First-principles data

Within TASK, LiGaO$_{2}$ (space group P4$_{1}$2$_{1}$2) is found to have a computed difference between the minimum direct gap and the fundamental gap with the TASK functional of 0.00 eV.